Calculated properties

Within rev-vdW-DF2 with HSE06 band edges, a Ti_Zn center in Zn₄SeS₃ (#215) (an ordered alloy, with the pure elements as reservoirs) (remark: not checked against measurements) is found to have a formation energy (EF = Eg/2) of 0.05 eV and a ground-state defect charge for EF − EV = Eg/2 of 1 e.

one F atom on free-standing monolayer h-BN with a single N vacancy (the relaxed defect's two sides differ, and one is called the upper) was studied in r²SCAN+rVV10 (remark: r2SCAN+rVV10 missed the one such barrier measured), where its energy of the penetration transition state with respect to the isolated atom equals -3.23 eV, its energy relative to ½ F₂ at the transition state for passing through equals -2.39 eV and its relative energy of the penetration transition state, pristine-sheet adatom reference equals -1.61 eV.